DFT results

[PET-OMat-S (machine-learned potential)] titanium [P6/mmm, #191] (remark: without LO-TO splitting): ω_max(Γ) = 211 cm^-1
[PBE] AlB2-type YB2 [P6/mmm], +0.8% biaxial strain in the (0001) plane (remark: without LO-TO splitting): ω_max(Γ) = 592 cm^-1